First-principles data

| Compound | Symmetry | Functional | Remark | Formation enthalpy [eV/atom] | measured |
|---|---|---|---|---|---|
| rhombohedral La5 O9 Sc1 | R3, No. 146 | PBEsol | - | -3.50 | - |
| rhombohedral Bi1 Cu1 S2 | R3m, No. 160 | PBE | - | -0.10 | Bi1 Cu1 S2 (Pnma): formation enthalpy = -0.3581 eV/atom (298 K, EMF) |
| rhombohedral Al1 B4 N1 P4 | R3m, No. 160 | BLYP | doubtful: it includes the strain energy of another functional's geometry | -0.62 | - |
| trigonal Al1 As2 Ga2 P1 | P3m1, No. 156 | MACE-MPA-0 (machine-learned potential) | - | -0.43 | - |